Computed values

At the binary-encounter-Bethe (BEB) theory on G0W0 levels//ωB97X-D3(BJ) level, gaseous W(CF3)F5 (name: pentafluoro(trifluoromethyl)tungsten) (remark: not checked against measurements) shows an electron-impact TICS at 15 eV of 0.121 Å², an electron-impact TICS at 20 eV of 1.63 Å², an electron-impact TICS at 30 eV of 6.04 Å², an electron-impact TICS at 50 eV of 11.0 Å², an electron-impact TICS at 70 eV of 13.3 Å² and an electron-impact TICS at 100 eV of 14.5 Å². According to binary-encounter-Bethe (BEB) theory on Hartree-Fock orbitals with an ωB97M-V threshold, gaseous GaF3 (name: gallium trifluoride) (remark: not checked against measurements; its ionization threshold is unsure) has an electron-impact TICS at 15 eV of 0.00547 Å² and an electron-impact TICS at 20 eV of 0.617 Å². At the binary-encounter-Bethe (BEB) theory on G0W0 levels//ωB97X-D3(BJ) level, gaseous SiF(OH)3 (name: fluorotrihydroxysilane) (remark: not checked against measurements) shows an electron-impact TICS at 15 eV of 0.345 Å², an electron-impact TICS at 20 eV of 1.88 Å², an electron-impact TICS at 30 eV of 4.79 Å², an electron-impact TICS at 50 eV of 7.79 Å², an electron-impact TICS at 70 eV of 8.90 Å² and an electron-impact TICS at 100 eV of 9.24 Å². According to binary-encounter-Bethe (BEB) theory on G0W0 levels//ωB97X-D3(BJ), gaseous BiF3 (name: bismuth trifluoride) (remark: not checked against measurements) has an electron-impact TICS at 15 eV of 0.186 Å², an electron-impact TICS at 20 eV of 1.54 Å², an electron-impact TICS at 30 eV of 3.85 Å², an electron-impact TICS at 50 eV of 6.18 Å², an electron-impact TICS at 70 eV of 7.07 Å² and an electron-impact TICS at 100 eV of 7.39 Å². At the binary-encounter-Bethe (BEB) theory on G0W0 levels//ωB97X-D3(BJ) level, gaseous ClF (name: chlorine monofluoride) (remark: not checked against measurements) shows an electron-impact TICS at 15 eV of 0.289 Å², an electron-impact TICS at 20 eV of 1.02 Å², an electron-impact TICS at 30 eV of 2.37 Å², an electron-impact TICS at 50 eV of 3.73 Å², an electron-impact TICS at 70 eV of 4.18 Å² and an electron-impact TICS at 100 eV of 4.27 Å². At the binary-encounter-Bethe (BEB) theory on Hartree-Fock orbitals with an ωB97M-V threshold level, gaseous MnO2F (name: fluorodioxomanganese) (remark: not checked against measurements; its ionization threshold is unsure; Hartree-Fock's electronic state differs from DFT's, so it's rougher; a ground state's spin is unsure) shows an electron-impact TICS at 15 eV of 0.108 Å². According to binary-encounter-Bethe (BEB) theory on G0W0 levels//ωB97X-D3(BJ), gaseous RhF6 (name: rhodium hexafluoride) (remark: not checked against measurements) has an electron-impact TICS at 15 eV of 0.0172 Å², an electron-impact TICS at 20 eV of 1.41 Å², an electron-impact TICS at 30 eV of 4.92 Å², an electron-impact TICS at 50 eV of 8.84 Å², an electron-impact TICS at 70 eV of 10.6 Å² and an electron-impact TICS at 100 eV of 11.5 Å². According to binary-encounter-Bethe (BEB) theory on G0W0 levels//ωB97X-D3(BJ), gaseous [InF3]2 (name: indium trifluoride dimer) (remark: not checked against measurements) has an electron-impact TICS at 15 eV of 0.0699 Å², an electron-impact TICS at 20 eV of 2.07 Å², an electron-impact TICS at 30 eV of 5.96 Å², an electron-impact TICS at 50 eV of 10.8 Å², an electron-impact TICS at 70 eV of 13.0 Å² and an electron-impact TICS at 100 eV of 14.1 Å². According to binary-encounter-Bethe (BEB) theory on G0W0 levels//ωB97X-D3(BJ), gaseous AsF3 (name: arsenic trifluoride) (remark: not checked against measurements) has an electron-impact TICS at 15 eV of 0.108 Å², an electron-impact TICS at 20 eV of 1.02 Å², an electron-impact TICS at 30 eV of 3.03 Å², an electron-impact TICS at 50 eV of 5.18 Å², an electron-impact TICS at 70 eV of 6.06 Å² and an electron-impact TICS at 100 eV of 6.43 Å².